B3LYP-D4/C-PCM run on TS3 (Ga(OH)2(H2O)-PH2 + H3PO4, Ga–P cleavage path, GaP cluster model, aq.), 2 further explicit waters, etchant at 1 mol/L, a path on which the metal first binds the new group; at this point: Ga-P breaks finished: Ga-P distance (bond to the leaving group) = 3.101 Å, magnitude of the imaginary frequency = 48 cm-1